DFT results

reaction of HfH2F2 with H2 to form HfH3F and HF in the gas phase / ωB97X-D3(BJ) / r(Hf–H) for the bond formed in the first product: 1.85 angstrom / Mayer bond order of the first product's new hafnium–hydrogen bond: 0.96 / q_Hf (Hirshfeld, product 1): 0.81 e / d(H–F) of the new bond in the second product: 0.93 angstrom / Mayer bond order of the new H-F bond in the second product: 0.97
the gas-phase protolysis HfH3F + H2 → HfH4 + HF / ωB97X-D3(BJ) / r(Hf–H) for the bond formed in the first product: 1.85 angstrom / Mayer bond order of the first product's new hafnium–hydrogen bond: 0.96 / q_Hf (Hirshfeld, product 1): 0.76 e / d(H–F) of the new bond in the second product: 0.93 angstrom / Mayer bond order of the new H-F bond in the second product: 0.97